1. C14H14B2N2O12Pt (P-1), at 4.5 GPa: HLE17 calculated E_g 1.99 eV
2. tetragonal La-Ag-Al-Sn compound La2Ag3AlSn4 (P-4m2): r2SCAN calculated E_g 0.00 eV
3. LaSiTe3 (P-31m): r²SCAN+D3(BJ) calculated E_g 1.18 eV
4. orthorhombic Sn4CSi3 (Amm2): r2SCAN calculated E_g 0.00 eV
5. HgMg4Se2Te3 (R3m), -0.8% uniaxial strain along [11-20]: HSE06 calculated E_g 1.52 eV
6. trigonal La-Li-Cu-Ni compound LaLiCu2Ni2 (P-3m1), ε_biax = +2% in the (10-10) plane: TPSS calculated E_g 0.00 eV
7. trigonal Y3PSb2 (P-3m1), ε_biax = +1.5% in the (0001) plane: AM05 calculated E_g 0.00 eV
8. UCu2P2 (P-3m1): PBEsol+SOC calculated E_g 0.00 eV
9. B2 CoSi, ε_biax = -4.5% in the (001) plane: GW (G₀W₀@PBEsol) calculated E_g 0.00 eV
10. tetragonal sodium aluminum titanium selenide NaAlTiSe4 (I-4): CAM-B3LYP calculated E_g 5.31 eV
11. CGa4Cl6O (R3m), at 1 GPa: rMS-RPBEl calculated E_g 2.84 eV
12. orthorhombic SnSTe (Aem2): HSE06 calculated E_g 0.00 eV
13. rhombohedral magnesium mercury sulfide Mg3Hg5S8 (R3m): mBJ calculated E_g 1.36 eV
14. K5AgO2Te (P4/mmm): evGW0@r²SCAN calculated E_g 3.02 eV
15. SnInO4 (I-4m2): AM05 calculated E_g 0.00 eV
16. WMoS3Se, sheet, +2% uniaxial strain in its plane, at right angles to a shortest lattice vector: HSE06 calculated E_g 2.05 eV